DFT results

r2SCAN ΔSCF run on GaAs, Ti on the Ga site, charge +1, atom: As with 1 Ti at 2.47 Å and 3 Ga at 2.49 Å, 2.5 Å from the defect (remark: such values missed their lab check; one k-point can split like atoms by about 0.3 eV) finished: As 3d XPS chemical shift relative to the defect-free host = 0.12 eV, initial-state contribution to the As 3d core-level shift relative to the perfect crystal = 0.13 eV, final-state contribution to the As 3d core-level shift relative to the perfect crystal = -0.01 eV